First-principles data

| Formula | Space group | Functional | Remark | Energy of mixing from SbBiTeSe2 and SbPTeSe2 in the Cm structure [meV/atom] |
|---|---|---|---|---|
| Sb2BiPTe2Se4 | Cm, No. 8 | HSE06+D3(BJ) | doubtful: it includes the strain energy of another functional's geometry | -7.239 |